aqueous complexation reaction [TiO(OH)₄]²⁻ + C₂H₄O₃ = [TiO(C₂H₂O₃)(OH)₂]²⁻ + 2 H₂O, ligand, in any protonation state: glycolate by PBE0-D3(BJ)/SMD//B3LYP-D4 with 12 explicit outer waters (remark: not checked against measurements, and ωB97M-V/SMD's mean absolute error on binding constants is 1.8 log units) → log K value for the reaction at 25 °C 12.7